| Crystal | Space group | Functional | Remark | Excess enthalpy over a mechanical mixture of Immm Al₃PAs₂ and Immm Ga₃PAs₂ [meV atom⁻¹] |
|---|---|---|---|---|
| Ga₅AlP₂As₄ | C2/m | hybrid DFT (HSE06) | doubtful: the cell and its end members may not have kept one structure | 5.769 |